Calculated properties

Q: What does rev-vdW-DF2//r²SCAN+rVV10 give for the reaction O-H* + HfCl4 → O-HfCl3* + HCl on amorphous InGaZnO4 with 6.9 OH per nm² (1.16 nm² cell) (remark: r2SCAN+rVV10 missed its lab check on barriers; one patch of a glass that a learned potential made; the slab has a lower form)?
A: The transition-state energy referenced to the reactants at infinite separation is -1.44 eV.